Calculated properties

crystal & symmetry & method & result & experimental value \\
\hline
ThOTe & P4/nmm & r²SCAN & crystallographic density Dx 8.52 g/cm3; energy above the convex hull of competing phases -92 meV/atom; atomisation energy per atom 6.58 eV per atom & density = 9.72 g/cm³ (PbFCl type, X-ray density, X-ray diffraction) \\
Mo2Ti2V & R-3m, No. 166 & r²SCAN & crystallographic density Dx 7.29 g/cm3; energy above the convex hull of competing phases 40 meV/atom; atomisation energy per atom 5.11 eV per atom; DOS at the Fermi level 1.10 per eV per atom & - \\
CuRbTe3 & P-1, No. 2 & r²SCAN & crystallographic density Dx 5.22 g/cm3; energy above the convex hull of competing phases 49 meV/atom; atomisation energy per atom 2.73 eV per atom & - \\
Ga16Rh7Zr6 & Fm-3m, No. 225 & r²SCAN & crystallographic density Dx 8.50 g/cm3; energy above the convex hull of competing phases 40 meV/atom; atomisation energy per atom 4.77 eV per atom; DOS at the Fermi level 0.56 per eV per atom & - \\
Al4LaMg & F-43m, No. 216 & r²SCAN & crystallographic density Dx 3.60 g/cm3; energy above the convex hull of competing phases 116 meV/atom; atomisation energy per atom 3.54 eV per atom; DOS at the Fermi level 1.07 per eV per atom & - \\
Ga4O7Sr & C2/c, No. 15 & r2SCAN+rVV10 & crystallographic density Dx 4.70 g/cm3; energy above the convex hull of competing phases 25 meV/atom; atomisation energy per atom 5.17 eV per atom & - \\
CrF4Rb & Pbcm, No. 57 & r2SCAN+U & crystallographic density Dx 3.96 g/cm3; energy above the convex hull of competing phases 2 meV/atom & - \\
1T-SSeTi & P3m1, No. 156 & r2SCAN+rVV10 & crystallographic density Dx 4.25 g/cm3; energy above the convex hull of competing phases -3 meV/atom; atomisation energy per atom 4.98 eV per atom; DOS at the Fermi level 0.11 per eV per atom & - \\
Ca6GeO8 & Fm-3m, No. 225 & HSE06 & crystallographic density Dx 3.53 g/cm3; energy above the convex hull of competing phases 72 meV/atom & - \\
YSe3 & Cmcm & r2SCAN+D4 & crystallographic density Dx 5.83 g/cm3; energy above the convex hull of competing phases 21 meV/atom; DOS at the Fermi level 0.18 per eV per atom & - \\
S2TeY2 & Immm, No. 71 & r2SCAN+rVV10 & crystallographic density Dx 4.11 g/cm3; energy above the convex hull of competing phases 15 meV/atom; atomisation energy per atom 5.63 eV per atom & - \\
CrTe5 & P-1, No. 2 & r2SCAN+rVV10 & crystallographic density Dx 6.15 g/cm3; energy above the convex hull of competing phases 119 meV/atom; atomisation energy per atom 2.78 eV per atom; DOS at the Fermi level 0.19 per eV per atom & - \\